transition-state theory on optB88-vdW//r2SCAN+rVV10 gives the reaction Ru(dmbd)(CO)2* + H2 → Ru(dmbd)(CO)2(H2) (which leaves the surface) on wurtzite CoO(0001) with 5.7 bridging OH per nm² (a model of cobalt's native oxide), carrying the product of Ru(dmbd)(CO)3 → Ru(dmbd)(CO)2* + CO (1.40 nm² cell, gas at 10 Pa) (remark: not checked against measurements; other bonds change too; this method nearly closes the oxide's gap) a base-10 logarithm of the reverse rate coefficient in s⁻¹ at 250 °C of 7.6, an Arrhenius activation energy of the gaseous product's desorption step, 250 °C of 1.08 eV and a log10(k_des/s⁻¹) of the gaseous product at 250 °C of 7.7. transition-state theory on r2SCAN+rVV10 gives the reaction [C4H9S]* + MoO2Cl2 → Cl* + [C4H9S]MoO2Cl at a full inhibitor layer of butanethiol (bound by BuSH + OH* → C4H9S* + H2O; 5.8 per nm²) on La₂O₃(0001) (hexagonal, hydroxylated, 10.0 OH/nm²) (1.20 nm² cell, gas at 10 Pa) (remark: not checked against measurements; from a constrained structure, not a true saddle; in the adsorbed product the ligand only bridges to the surface; other bonds change too; the constraint may raise the top; the slab has a lower form; the surface has many forms, and lower ones may exist; with estimated vibrations) a base-10 logarithm of the reverse rate coefficient in s⁻¹ at 400 °C of 10.1.